Crystal, Symmetry, System, Theory, Result, measured
C2N2Nb3Ti, #139, "Sb at the Nb position (Sb_Nb) (next to 2 C and 4 N), sublattice concentration 1/12", r²SCAN, a-axis lattice constant 4.444 Å; c-axis lattice parameter 8.836 Å; mean distance between the dopant and its 6 nearest neighbours 2.222 Å; relative change in volume per atom 1.811 %, -
C3MoSiTa, #156, "B at the C position (B_C) (next to 3 Mo and 1 Ta), sublattice concentration 1/12", r²SCAN, a-axis lattice constant 3.194 Å; c-axis lattice parameter 8.473 Å; mean distance between the dopant and its 4 nearest neighbours 2.133 Å; relative change in volume per atom 0.694 %, -
CaGeO8P2, #15, "Bi at the Ge position (Bi_Ge), sublattice concentration 1/4", HSE06, a-axis lattice constant 16.15 Å; unit-cell edge length b 5.159 Å; c-axis lattice parameter 7.942 Å; mean distance between the dopant and its 6 nearest neighbours 2.178 Å; relative change in volume per atom 4.567 %, -
Ni3Si (trinickel silicide), #194, -, r²SCAN, a-axis lattice constant 4.934 Å; c-axis lattice parameter 3.954 Å, -
Cu5NiRu2, #156, -, PBEsol, a-axis lattice constant 2.572 Å; c-axis lattice parameter 16.67 Å; crystallographic density Dx 10.06 g/cm^3; average nearest-neighbour interatomic distance 2.521 Å; minimum nearest-neighbour distance 2.495 Å, -
NiPdScSi3, #12, "Ag at the Pd position (Ag_Pd), sublattice concentration 1/8", r²SCAN, a-axis lattice constant 5.458 Å; unit-cell edge length b 5.455 Å; c-axis lattice parameter 12.41 Å; mean distance between the dopant and its 8 nearest neighbours 2.624 Å; relative change in volume per atom 0.539 %, -
GeLa4Te3, #65, "As at the Ge position (As_Ge), sublattice concentration 1/4", r²SCAN, a-axis lattice constant 9.184 Å; unit-cell edge length b 12.90 Å; c-axis lattice parameter 4.529 Å; mean distance between the dopant and its 6 nearest neighbours 3.087 Å; relative change in volume per atom -0.331 %, -
N2OZr2, #12, -, HSE06, a-axis lattice constant 10.67 Å; unit-cell edge length b 4.218 Å; c-axis lattice parameter 6.941 Å; crystallographic density Dx 5.388 g/cm^3; average nearest-neighbour interatomic distance 2.087 Å; angle β between the conventional lattice vectors a and c 116.6 °, -
C7MoTa6, #12, "Hf at the Ta position (Hf_Ta) (site 1 of 3), sublattice concentration 1/18", r²SCAN, a-axis lattice constant 10.47 Å; unit-cell edge length b 3.145 Å; c-axis lattice parameter 9.462 Å; mean distance between the dopant and its 6 nearest neighbours 2.257 Å; relative change in volume per atom 0.501 %, -
stannite-type AZTS, -, "As at the Sn position (As_Sn), sublattice concentration 1/4", r²SCAN, a-axis lattice constant 5.469 Å; c-axis lattice parameter 12.15 Å; mean distance between the dopant and its 4 nearest neighbours 2.354 Å; relative change in volume per atom -0.877 %, -
VSn2S4Se2, C2/m, -, r2SCAN+D3(BJ), a-axis lattice constant 13.40 Å; unit-cell edge length b 3.599 Å; c-axis lattice parameter 8.765 Å; crystallographic density Dx 4.680 g/cm^3; average nearest-neighbour interatomic distance 2.500 Å; angle β between the conventional lattice vectors a and c 105.4 °, -
BaBr2 (barium dibromide), #157, "La at the Ba position (La_Ba) (site 1 of 2), sublattice concentration 1/9", r²SCAN, a-axis lattice constant 8.564 Å; c-axis lattice parameter 4.735 Å; mean distance between the dopant and its 9 nearest neighbours 3.223 Å; relative change in volume per atom -2.389 %, -
H4PdRb2, #136, "Au at the Pd position (Au_Pd), sublattice concentration 1/8", HSE06, a-axis lattice constant 5.937 Å; c-axis lattice parameter 8.685 Å; mean distance between the dopant and its 4 nearest neighbours 1.629 Å; relative change in volume per atom 1.675 %, -
ordered In0.75Ga0.25Se0.5S0.5, #8, "Bi at the Se position (Bi_Se) (next to 1 Ga and 2 In), sublattice concentration 1/6", r2SCAN+D3(BJ), a-axis lattice constant 11.35 Å; unit-cell edge length b 3.874 Å; c-axis lattice parameter 9.904 Å; mean distance between the dopant and its 3 nearest neighbours 2.912 Å; relative change in volume per atom 3.235 %, -
Br2F3Tl5, #12, "O at the F position (O_F) (4-fold site), sublattice concentration 1/9", PBEsol, a-axis lattice constant 14.95 Å; unit-cell edge length b 4.245 Å; c-axis lattice parameter 9.507 Å; mean distance between the dopant and its 4 nearest neighbours 2.374 Å; relative change in volume per atom -3.821 %, -
GaIn6N7, #148, "O at the N position (O_N) (next to 6 In), 14.3% O-doped", r²SCAN, a-axis lattice constant 8.688 Å; c-axis lattice parameter 8.039 Å; mean distance between the dopant and its 6 nearest neighbours 2.377 Å; relative change in volume per atom 2.770 %, -
CuIO6Sr, #149, -, r²SCAN, a-axis lattice constant 5.119 Å; c-axis lattice parameter 5.402 Å; crystallographic density Dx 5.067 g/cm^3; average nearest-neighbour interatomic distance 1.965 Å; minimum nearest-neighbour distance 1.883 Å, -
Ag4Mg8Y, #12, "Cd at the Mg position (Cd_Mg) (12-fold site), sublattice concentration 1/16", r²SCAN, a-axis lattice constant 11.20 Å; unit-cell edge length b 9.760 Å; c-axis lattice parameter 5.626 Å; mean distance between the dopant and its 12 nearest neighbours 3.061 Å; relative change in volume per atom -0.190 %, -
delafossite PdCoO2, R-3m, "Zr substituting for Pd, 1 in 7", r²SCAN, a-axis lattice constant 2.834 Å; c-axis lattice parameter 18.02 Å; mean distance between the dopant and its 2 nearest neighbours 2.052 Å; relative change in volume per atom 2.079 %, -
Sc5TiIn6, Immm, -, r²SCAN, a-axis lattice constant 4.461 Å; unit-cell edge length b 8.766 Å; c-axis lattice parameter 13.36 Å; crystallographic density Dx 6.112 g/cm^3; average nearest-neighbour interatomic distance 3.097 Å; minimum nearest-neighbour distance 3.065 Å, -
rock-salt strontium sulphide, -, -, PBEsol, a-axis lattice constant 5.977 Å; crystallographic density Dx 3.724 g/cm^3; average nearest-neighbour interatomic distance 2.988 Å; mean S–neighbor distance (6 nearest neighbors) 2.988 Å, "a = 6.02 Å (298 K), density = 3.643 g/cm³"
Ni2Si2Zr, #139, "Sn at the Si position (Sn_Si), sublattice concentration 1/10", r²SCAN, a-axis lattice constant 3.794 Å; c-axis lattice parameter 9.737 Å; mean distance between the dopant and its 5 nearest neighbours 2.465 Å; relative change in volume per atom 3.363 %, -
Ba4Mg3, #139, "La at the Ba position (La_Ba) (4-fold site), sublattice concentration 1/20", r²SCAN, a-axis lattice constant 4.248 Å; c-axis lattice parameter 34.98 Å; mean distance between the dopant and its 4 nearest neighbours 3.454 Å; relative change in volume per atom -1.798 %, -
Ga4In2PSb5, #156, "Sn at the Sb position (Sn_Sb) (site 1 of 5), sublattice concentration 1/20", r²SCAN, a-axis lattice constant 4.334 Å; c-axis lattice parameter 21.69 Å; mean distance between the dopant and its 4 nearest neighbours 2.716 Å; relative change in volume per atom -0.210 %, -
ordered Si0.5Ge0.5, #91, -, r²SCAN, a-axis lattice constant 5.552 Å; c-axis lattice parameter 5.551 Å, -
CsIn3, #22, "Pb at the In position (Pb_In) (6-fold site), sublattice concentration 1/18", r²SCAN, a-axis lattice constant 10.20 Å; unit-cell edge length b 10.17 Å; c-axis lattice parameter 16.90 Å; mean distance between the dopant and its 6 nearest neighbours 3.177 Å; relative change in volume per atom 2.071 %, -
SrNb2O6 (strontium metaniobate), #12, "N at the O position (N_O) (site 1 of 3), sublattice concentration 1/18", r²SCAN, a-axis lattice constant 10.11 Å; unit-cell edge length b 3.879 Å; c-axis lattice parameter 7.529 Å; average distance from the dopant atom to the nearest neighboring atom 1.888 Å; relative change in volume per atom 0.623 %, -
TiNi6Ge, P4/mmm, "Co substituting for Ni (next to 8 Ni and 4 Ti), 1 in 24", PBEsol, a-axis lattice constant 3.542 Å; c-axis lattice parameter 7.075 Å; mean distance between the dopant and its 12 nearest neighbours 2.504 Å; relative change in volume per atom -0.080 %, -
Ag3AsS4, I-42m, "P substituting for As, 1 in 5", r²SCAN, a-axis lattice constant 5.714 Å; c-axis lattice parameter 11.04 Å; mean distance between the dopant and its 4 nearest neighbours 2.067 Å; relative change in volume per atom -0.929 %, -
CrMn2Si, #225, "Co at the Mn position (Co_Mn), sublattice concentration 1/16", r²SCAN, a-axis lattice constant 5.546 Å; mean distance between the dopant and its 8 nearest neighbours 2.423 Å; relative change in volume per atom -0.165 %, -
MgS4Y2, #36, -, PBEsol, a-axis lattice constant 3.749 Å; unit-cell edge length b 12.35 Å; c-axis lattice parameter 12.71 Å, -
La2AuCu4Sn3, C222, "Cd substituting for Cu (site 1 of 3), 1 in 12", r²SCAN, a-axis lattice constant 6.332 Å; unit-cell edge length b 6.385 Å; c-axis lattice parameter 10.53 Å; mean distance between the dopant and its 4 nearest neighbours 2.788 Å; relative change in volume per atom 1.742 %, -